DFT results

When ScAu2 [I4/mmm] is calculated with optB86b-vdW, the length of lattice vector a is 3.533 Å and the cell parameter along the c axis is 8.749 Å. Measurements on it find a = 3.508, c = 8.725 Å (MoSi2 type).